First-principles data

With r²SCAN+rVV10, we obtain for polar o-HfO₂ with 6.25% of the cations replaced by In and 1.56% of the O sites left vacant as compensation ((001) epitaxial film, 0% biaxial strain, alloy modeled by one Hf₃₀In₂O₆₃ SQS) an effective coordination number of In of 6.1, a mean bond distance of In to its bonded neighbours of 2.179 angstrom, an effective coordination number of Hf of 6.7, a mean bond distance of Hf to its bonded neighbours of 2.129 angstrom, an effective coordination number of O of 3.4 and a mean bond distance of O to its bonded neighbours of 2.131 angstrom.